DFT results

| Crystal | Symmetry | System | Functional | Remark | Result |
|---|---|---|---|---|---|
| Cd2Mn3O8 | C2/m | +3% biaxial strain in the (010) plane | LDA | doubtful | energy relative to the unstrained cell 17.71 meV/atom |
| Si2N2O | Imm2 | - | PBEsol | - | elastic Debye temperature 803.4 K |
| ordered Sn0.5Ge0.5O2 | Pnc2 | biaxially strained by +1.5% in the (001) plane | r2SCAN | - | energy relative to the unstrained cell 5.521 meV/atom; mean in-plane stress, positive in tension 5.931 GPa |
| BiSbTe3 | R3m | - | LDA | doubtful: it includes the strain energy of another functional's geometry | formation energy -0.15 eV per atom |